an O vacancy with added N near the interface of amorphous SiO2 on amorphous InGaZnO4, 0.3 Å into the amorphous SiO2 from interface 1 by HSE06 (remark: one site in one model; this method missed its lab check) → isotropic N-14 hyperfine coupling constant of the atom with the largest spin density, charge state +3 36.2 MHz
single tungsten adatom on Mo(110) whose surface layer is a quarter Al by transition-state theory on PBEsol with r2SCAN+rVV10's prefactor (remark: not checked against measurements; the added element's arrangement is assumed) → k$_{hop}$ per path along the easiest direction (T = 25 °C) 2e-16 s⁻¹, k$_{hop}$ per path along the easiest direction (T = 100 °C) 8.4e-11 s⁻¹, k$_{hop}$ per path along the easiest direction (T = 250 °C) 0.00021 s⁻¹, k$_{hop}$ per path along the easiest direction (T = 400 °C) 0.75 s⁻¹
C in place of one Al atom in the top plane of the Al-terminated θ-CuAl2(001) surface, C relaxes off the site by rev-vdW-DF2 (remark: this method missed its lab check on pure metals) → energy cost of replacing one aluminum atom by carbon, relative to gaseous CH$_4$ less 2 H$_2$ and to solid aluminum 2.92 eV, segregation energy relative to the equivalent site 4.7 Å below the surface (negative if this site is favored) -0.58 eV
hydrolytic Si–O cleavage facilitated by aqueous ethylenediamine in a Si(OH)$_2$F-OSi(OH)$_3$ cluster representing SiO$_2$, 3 added explicit waters, c(etchant) = 1 mol/L, along the associative path by r2SCAN-D4/SMD//B3LYP-D4 (remark: this method missed its lab check) → activation free energy at 25 °C (largest rise from the reactants or any earlier minimum) 48.3 kJ/mol, log10 of the Eyring rate constant per bond (s⁻¹) at 25 °C and 1 M etchant 4.3
Ru (P63/mmc), free-standing 2.99 nm thick (0001) film, 14 atomic layers by PBEsol on rescaled r2SCAN geometries → g(E$_F$), electronic density of states per atom at the Fermi level 0.922 states/(eV atom)
loss of neutral SH from Sc(SH)$_2$⁻ to form Sc(SH)⁻ in the gas phase by ωB97M-V//ωB97X-D3(BJ) (remark: not checked against measurements) → energy change on dissociation at 0 K 4.18 eV
(101) surface of α-cristobalite SiO$_2$ with a single-silanol density of 4.9 nm⁻², Cl atom (bonded to Ge; accepting an H bond from O; one of 2 alike) of intact adsorbed GeCl2, at a coverage of 0.61/nm² by HSE06 ΔSCF on r2SCAN+rVV10 geometries (remark: its lab check passed, but had no case like this) → Cl 2p3/2 core ionization energy (relative to the vacuum level of the surface with no adsorbate, calibrated using one experimental peak) 204.56 eV
transition state of the gas-phase reaction MoH2Cp2 + SiH3OH → MoH(OSiH3)Cp2 + H2, singlet path; second reactant: a molecular model of a lone silanol, in its smallest model; surface modeled: silica by ωB97X-D3(BJ) → forming H–H bond length 0.81 Å, MBO(H–H) for the bond being formed 0.74
C (Fd-3m), Ir on C's site, charge +1, no free-carrier scattering, 1e20 defects/cm³ by r2SCAN + T-matrix and Boltzmann transport (remark: this method missed its lab check on dopants that give free carriers) → κ$_L$ at 200 K 507 W/m·K, κ$_L$ at 400 K 467 W/m·K, κ$_L$ at 600 K 424 W/m·K
Ni$_5$Al$_3$ (Cmmm), point defect $\mathrm{V_{Ni}}$, Ni site at Wyckoff position 2a, cell with a < b by PBEsol + dilute-defect thermodynamics (remark: not checked against measurements) → E$_f$,eff (low T, stoichiometric composition) 1.46 eV
gas-phase reaction Cr(CO)5(NMe3) → Cr(CO)4(NMe3) + CO by a collision-limit estimate on r2SCAN-D4//PBE0-D3(BJ) (remark: not checked against measurements) → upper bound on log10(k∞/s⁻¹) at 200 °C 1.8, upper bound on log10(k∞/s⁻¹) at 300 °C 4.9, upper bound on log10(k∞/s⁻¹) at 400 °C 7.0
hydroxylated α-Al2O3(0001), with 15.3 bridging OH per nm², band of the O-H stretch of weakly hydrogen-bonded OH bonded to two Al (the higher in wavenumber of 2 such; 2 modes per cell) at the reacting site after the step O-H* + MoOCl4 → O-MoOCl3* + HCl, 1.4 nm² cell by PBEsol (remark: not checked against measurements; the product may have lower forms) → out-of-plane IR intensity per cell 160 km/mol
gaseous Si(NMe2)3, name: tris(dimethylamido)silicon by ωB97M-V//ωB97X-D3(BJ) → root-mean-square radius of the orbital emptied on vertical ionisation 1.9 Å
gaseous Ti(NMe2)(OH), name: (dimethylamido)(hydroxo)titanium by ωB97M-V//ωB97X-D3(BJ) (remark: not checked against measurements) → IP_vert 6.27 eV, adiabatic IP 6.12 eV, vertical electron affinity (VEA) 0.30 eV, EA (adiabatic) 0.43 eV, VDE (anion) 0.45 eV
Ir(111) surface with a 1/4 ML (2×2) oxygen overlayer in fcc hollow sites, In atom (in CH3In; bonded to C, and to 3 Ir of the surface) of reacted InMe3 (split into CH3In (on Ir) and 2 × CH3 (on Ir)), at a coverage of 0.98/nm² by r2SCAN on r2SCAN+rVV10 geometries (remark: other products may be lower) → ground-state Bader charge of In 1.06 e, In Bader charge (core-hole state, incl. hole charge) 1.16 e, adsorbate Bader electron gain in the core-hole state (overstates charge transfer) 0.91
Si–O bond cleavage in Si(OH)$_3$-OSiH$_3$ (a cluster model of SiO$_2$) by H$_2$PO$_4$⁻ in aqueous solution, plus 3 explicit H2O, etchant conc. 1 M, proceeding associatively on a path other than the lowest found by ωB97M-V/C-PCM//B3LYP-D4 (remark: this method missed its lab check) → activation free energy at 25 °C (largest rise from the reactants or any earlier minimum) 59.4 kJ/mol